optB88-vdW//rev-vdW-DF2 run on the reaction Si3H8* → SiH3SiHSiH3* + H* on Si-terminated NbSi2(10-12) precovered with 5.2 I per nm², 1.53 nm² cell (remark: the same calculation in rev-vdW-DF2 missed its lab check on clean surfaces' barriers; the layer rearranges into a higher form than its reference, and a lower one may exist; any barrier to entering the layer is left out) finished: energy of the activated complex relative to the reactant in the gas phase = -0.18 eV
LAK with a full core hole on r2SCAN geometries run on amorphous phase of In-Ga-Zn-O with 5:1:6 cation stoichiometry, O atom (neighbours Ga at 1.89 Å (which has 4 O), Zn at 1.96 Å (4 O), In at 2.24 Å (5 O), Zn at 2.27 Å (5 O)), defect-free, melt-quenched sample 6, broadened by 1 eV, energy scale aligned to the experimental peak of ZnO (remark: not checked against measurements; a learned potential made the glass) finished: oxygen K-shell absorption cross-section σ at the spectrum's only peak = 1.16 Mb
DFT-HSE06 run on InAl3As4 [P-43m], W on Al's site, an ordered alloy (remark: a charge may not be stable) finished: highest thermodynamically stable charge state = 2 e
ωB97M-V//ωB97X-D3(BJ) run on vapor-phase ligand metathesis of SiF2(CH3)2 with Al(CH3)3 giving SiF(CH3)3 and Al(CH3)2F (remark: not checked against measurements) finished: enthalpy of the singlet transition state relative to the separated reactants at 298 K = 52.1 kJ/mol
PBEsol ΔSCF on r2SCAN+rVV10 geometries run on bare θ-TaN(0001), ending in Ta, F atom (in F4Mo; bonded to Mo; one of 2 alike) of reacted MoF6 (split into F4Mo (on Ta) and 2 × F (on Ta)), at a coverage of 1.12/nm² (remark: not checked against measurements; the surface is metastable, as it has a lower form; other products may be lower) finished: ΔBE(F 1s) vs. F bonded to Mo in MoF6(g) (adsorbate-free surface work function Φ added) = -3.87 eV
DD-PBE0 on HSE06 geometries run on 4H-SiC [P63mc], As on Si's site next to Cl on C's site, 4H polytype, charge -1, spin 1/2, on the hexagonal site of C and the hexagonal site of Si, about C1 symmetry, nucleus: C with 4 Si at 1.87 to 1.89 Å, 4.41 Å from the atom with the most spin finished: carbon-13 contact hyperfine coupling = 27.8 MHz, anisotropic ¹³C HFC A_aniso (A∥ = A_iso + 2A_aniso) = 1.15 MHz, atomic spin population (Voronoi partitioning) = 0.014 electrons
DFT-r2SCAN run on Al3Nb [I4/mmm], mode I cleavage on (101), D0₂₂, 0.87 Å interlayer spacing across the cut, pure-Al outer layer on each face (remark: r2SCAN probably overstates the clean faces' magnetism) finished: unrelaxed E_sep (opening δ = 0.15 Å) = 0.106 J m⁻², unrelaxed E_sep (opening δ = 0.3 Å) = 0.371 J m⁻², unrelaxed E_sep (opening δ = 0.45 Å) = 0.733 J m⁻², unrelaxed E_sep (opening δ = 0.6 Å) = 1.145 J m⁻², unrelaxed E_sep (opening δ = 0.67 Å) = 1.346 J m⁻², unrelaxed E_sep (opening δ = 0.8 Å) = 1.717 J m⁻²
r2SCAN ΔSCF on r2SCAN+rVV10 geometries run on clean AlN(10-10) slab, Sn atom (in C4H12N2Sn; bonded to 2 N, and to N of the surface) of reacted Sn(NMe2)4 (split into C4H12N2Sn (on Al and N), C2H6N (on Al and N) and C2H6N (on Al)), at a coverage of 0.59/nm² (remark: its lab check passed, but had no case like this; its calibration, in a metal, may not carry over; other products may be lower) finished: Sn 3d5/2 core ionization energy (relative to the vacuum level of the surface with no adsorbate, calibrated using one experimental peak) = 490.17 eV
PBEsol + Landauer transport run on W on the Al site at the Σ3 (111)[1-10] symmetric tilt grain boundary of CsCl-type RuAl, solute concentration per unit boundary area: 3.24 nm⁻² (remark: the same calculation in r2SCAN missed its lab check on pure metals' clean boundaries; the solute hardly binds there; the solute's site lies off the boundary plane; the functionals differ widely on the added resistance; may not be converged) finished: change in specific resistance relative to the clean grain boundary = -0.010 fΩ m², RA = 1.49 fΩ m², R̄ = 67.3 %, area-normalized Landauer conductance = 0.4528 ×10¹⁵ S/m²
CCSD(T) with measured sublimation enthalpies run on reaction Cu(P(CH3)3)Cp(g) + 1/2 HCHO(g) → Cu(s) + CpH(g) + P(CH3)3(g) + 1/2 CO(g) finished: reaction enthalpy at 298 K = 0.25 eV
CCSD(T) with measured sublimation enthalpies and rev-vdW-DF2's formation energy of the solid run on overall deposition reaction RhF6(g) + 5/2 SiH2Cl2(g) → RhSi(s) + 3/2 SiF4(g) + 5 HCl(g) finished: reaction enthalpy at 298 K = -16.91 eV
HSE06 ΔSCF on r2SCAN+rVV10 geometries run on fluorinated m-HfO2(-111) at a coverage of 18.3 F atoms nm⁻², O atom (bonded to 2 O) of intact adsorbed O3, at a coverage of 0.76/nm² (remark: its lab check passed, but had no case like this; the surface is metastable, as it has a lower form; less sure, as electrons probably drifted into a level that the hole pulls down; functionals disagree widely) finished: O 1s core ionization energy (relative to the vacuum level of the surface with no adsorbate, calibrated using one experimental peak) = 546.02 eV, O 1s binding energy shift relative to the substrate peak = 8.07 eV
B3LYP-D4/C-PCM run on cleavage of the Hf–O bond by aqueous HF2⁻ in the Hf(OH)3-OHf(OH)3 cluster model of HfO2, 6 extra explicit H2O, [etchant] = 1 M, incoming ligand coordinates to the metal first (remark: this method missed its lab check; the metal has fewer neighbors than in many solids, so may react far more easily than its film; the metal may hold too few waters; ωB97M-V's barriers on metals are below measured ones; forms with a further bridge, which can be much lower, were left out) finished: Gibbs free energy increase at 25 °C between the two points that define the ωB97M-V barrier = 60.1 kJ/mol
HSE06 on r2SCAN geometries run on amorphous phase of In-Ga-Zn-O with 3:2:1 cation stoichiometry, Ga atom (bonded to 4 O; 2.57 Å from the defect) at interstitial H (charge -1; as H on metal; nearest metals Zn at 1.8 Å, In at 1.9 Å, Ga at 2.6 Å, Ga at 3.0 Å and In at 3.0 Å) (remark: such values missed their lab check; a learned potential made the glass; usually not the lowest form at this charge) finished: C_Q(⁷¹Ga) = -20.7 MHz
rev-vdW-DF2//r2SCAN+rVV10 run on MnCl2(10-14), reaction Mn(CF3COO)* + Cl* → Mn vacancy + MnCl(CF3COO)(g) at a top Mn atom (originally bonded to 5 Cl), 1.58 nm² cell (remark: not checked against measurements) finished: energy required for desorption of the etch product = 2.37 eV
DFT-r2SCAN run on Ag at the coincidence interface of Ir(111) with O-terminated α-quartz SiO2(0001), substituting on the most compressed Ir site, one solute atom per 0.83 nm², matched at 13:4 surface cells, rotated by 13.9°, SiO2 strained by -0.4% and -0.4% (remark: not checked against measurements; an idealized interface, with no sites tried inside the SiO2; the partner has distorted) finished: segregation energy ΔE_seg from a bulk Ir substitutional site (negative if bound) = 0.20 eV
r2SCAN+rVV10 run on Ruddlesden-Popper Sr4Ti3O10 supercell (2 f.u.) in which Hf replaces 2 of the Ti atoms, lowest-energy arrangement identified, zero stress, space group P21/c (remark: not checked against measurements; the Ruddlesden-Popper cell can't hold tilts that may lower it; its symmetry isn't settled) finished: largest O displacement magnitude u_max from ideal positions = 0.52 Å
harmonic transition-state theory on optB88-vdW//rev-vdW-DF2 run on the reaction Ti(CH3)Cl3* + H* → TiCl3* + CH4* on Al-terminated Al3Ti(110) precovered with 17.1 H per nm², 1.4 nm² cell (remark: the same calculation in rev-vdW-DF2 missed its lab check on clean surfaces' barriers; the layer rearranges into a higher form than its reference, and a lower one may exist; the search may have missed a lower arrangement of the layer; may be too fast, as any rise to the separated fragments isn't counted) finished: log10 of the forward reaction rate per site in s⁻¹ at unit coverages and 200 °C = 3.7, log10 of the forward reaction rate per site in s⁻¹ at unit coverages and 300 °C = 5.1, log10 of the forward reaction rate per site in s⁻¹ at unit coverages and 400 °C = 6.0
r2SCAN+rVV10 run on one Cl atom on free-standing monolayer h-BN with a six-atom hole (one ring) whose 6 rim atoms each carry one H (remark: barely checked against measurements) finished: Eb (most stable site, vs. free atom, positive when bound) = 0.76 eV, E_ads(½ Cl2) at the deepest site = 0.53 eV, ΔE vs a pristine-sheet adatom (deepest site) = -0.12 eV
LAK with a full core hole on r2SCAN geometries run on amorphous indium zinc oxide with an atomic In:Zn ratio of 5:1, O atom (neighbours Zn at 1.89 Å (which has 4 O), In at 2.07 Å (5 O), In at 2.14 Å (5 O), In at 2.34 Å (4 O); 2.79 Å from the defect) at an O vacancy (charge 0; the missing O was bonded to 3 In; nearest metals In at 1.5 Å, In at 1.9 Å, In at 2.7 Å, In at 2.8 Å and Zn at 2.9 Å) (remark: such values missed their lab check; a learned potential made the glass) finished: ΔE_onset (O K-edge XAS, relative to the same atom without the defect) = -0.22 eV, defect-induced shift of the same atom's O K-edge absorption centroid = 0.02 eV
r2SCAN-D4//ωB97X-D3(BJ) run on vapor-phase ligand metathesis of Al(C2H5)(CH3)2 with Zn(C2H5)2 giving Al(C2H5)2(CH3) and Zn(C2H5)(CH3) (remark: not checked against measurements) finished: heat of reaction ΔH at 298 K = -1.6 kJ/mol
r2SCAN ΔSCF run on amorphous phase of In-Ga-Zn-O with 3:1:1 cation stoichiometry, In atom (neighbours O at 2.09, 2.11, 2.12, 2.16, 2.19 and 2.29 Å; nearest metal Zn at 3.25 Å; 2.58 Å from the defect) at interstitial H (charge +1; as a hydroxyl; nearest metals In at 2.6 Å, In at 2.6 Å, In at 2.6 Å, Ga at 2.7 Å and In at 2.8 Å) (remark: not checked against measurements; a learned potential made the glass; includes a lasting rearrangement of the glass; without the cell's charged background, about 0.2 eV higher per unit of positive charge) finished: In 3d core-level binding energy shift relative to the In average in the defect-free film = 0.05 eV
r2SCAN+rVV10 run on single Nb atom on suspended single-layer GaSe with one V_Se in the top face (remark: not checked against measurements; a trap on the path costs more to leave; from below, a trap on the path costs more to leave; assumes that the spin changes freely; leaving the opening costs more; this method shows no barrier at that structure) finished: energy barrier for penetration through the sheet from below, measured from the landing site = -0.04 eV
r2SCAN+rVV10 run on hydroxylated α-Al2O3(0001) with a bridging OH density of 15.3 nm⁻², band of the antisymmetric Si-C stretch of CH3 bonded to Si (mixed with the Al-O stretch of OH bonded to two Al; rock of CH3 bonded to Si; 2 modes per cell) at the reacting site before the step O-SiMe3* + TiCl4 → O-TiCl3* + SiMe3Cl (earlier: SiMe3(NMe2) binds at O-H and loses NMe2 as HNMe2), simulation cell of 1.4 nm² (remark: such values missed their lab check in r2SCAN+rVV10) finished: harmonic wave number of the lowest-energy mode in the band = 660 1/cm, harmonic wave number of the uppermost mode in the band = 667 1/cm, harmonic vibrational frequency for an electric field normal to the surface = 661 1/cm, harmonic wavenumber for an electric field parallel to the surface = 666 1/cm
r2SCAN on HSE06 geometries run on baddeleyite (O2Zr), C atom occupying an O lattice site adjacent to a La atom occupying a Zr lattice site, charge 0, spin 1/2, on the O site with 4 Zr at a mean 2.21 Å, about C1 symmetry, nucleus: Zr with 6 O at 2.02 to 2.39 Å and 1 C at 2.15 Å, 2.15 Å from the atom with the most spin (remark: the isotropic part is numerically unsure by about 3 MHz; the isotropic part lacks core polarization; in a test radical the isotropic part was over 25% off the all-electron value) finished: a_iso(⁹¹Zr) = 10.9 MHz
HSE06 on r2SCAN geometries run on amorphous phase of In-Ga-Zn-O with 1:4:1 cation stoichiometry, Zn atom (bonded to 4 O; 2.86 Å from the defect) at interstitial H (charge -1; as H on metal; nearest metals Ga at 1.6 Å, Zn at 2.4 Å, Ga at 2.8 Å, Zn at 2.9 Å and Ga at 3.0 Å) (remark: such values missed their lab check; a learned potential made the glass; usually not the lowest form at this charge) finished: QCC C_Q for Zn-67 = 20.8 MHz
ωB97M-V/SMD//B3LYP-D4 run on aqueous etch step in which HF breaks the Si-O bond of the Ga-silicate cluster SiF3-OGa(OH)2(H2O), 3 additional explicit H₂O, etchant at 1 mol L⁻¹, associative reaction path (remark: this method missed its lab check; the metal has fewer neighbors than in many solids, so may react far more easily than its film; the metal may hold too few waters; forms with a further bridge, which can be much lower, were left out) finished: gas-phase electronic contribution to the activation free energy at 25 °C = -66.6 kJ/mol, implicit-solvent correction to the activation free energy at 25 °C = 95.8 kJ/mol, zero-point vibrational energy (ZPVE) contribution to the Gibbs energy of activation at 25 °C = 3.2 kJ/mol, thermal enthalpy contribution to the Gibbs free energy of activation at 25 °C = -2.9 kJ/mol, entropy correction (-TΔS) to the Gibbs activation energy at 25 °C = 4.9 kJ/mol
HSE06 on r2SCAN geometries run on one Mn interstitial in porous carbon-doped oxide (SiCOH) with a methyl-to-Si ratio of 2/3, EF at midgap (remark: not checked against measurements; the glass is a bond-switching model; a higher charge may be more stable; no lower charge was tried) finished: most stable charge state = 1 e
r2SCAN-D4//ωB97X-D3(BJ) run on product adduct in the gas-phase ligand-exchange reaction of MoH3Cl2 with AlH3 to give MoH4Cl and AlH2Cl, spin-1/2 state (remark: not checked against measurements) finished: enthalpy minus the summed enthalpies of the isolated reactants, all at 298 K = -194.8 kJ/mol
B2GP-PLYP-D3(BJ)//ωB97X-D3(BJ) run on gas-phase dissociative electron attachment e⁻ + MgCp(NEt2) → Mg(NEt2) + Cp⁻ (remark: not checked against measurements) finished: minimum energy thermochemically required for the reaction at 0 K = 1.81 eV
rev-vdW-DF2 run on SH/H-terminated Ge(100)-(2×1) (one of each per dimer, all SH on the same side of the dimer row), band of the Hf-Cl stretch of Cl bonded to Hf (the lower in wavenumber of 2 such; one mode per cell) at the reacting site after the step S-H* + HfCl4 → S-HfCl3* + HCl, simulation cell of 1.3 nm² (remark: not checked against measurements; the product may have lower forms) finished: infrared intensity per cell for polarization perpendicular to the surface = 0.7 km/mol
transition-state theory with Eckart tunneling on ωB97M-V//ωB97X-D3(BJ) run on protolysis of Ta(N(CH3)2)5 by N2H4 in the gas phase, giving Ta(N(CH3)2)4(NH2NH) and HN(CH3)2 (remark: this method missed its lab check on rates) finished: log10(k∞/cm³ molecule⁻¹ s⁻¹) at 100 °C = -18.4, log10(k∞/cm³ molecule⁻¹ s⁻¹) at 200 °C = -17.8, log10(k∞/cm³ molecule⁻¹ s⁻¹) at 300 °C = -17.4, log10(k∞/cm³ molecule⁻¹ s⁻¹) at 400 °C = -17.0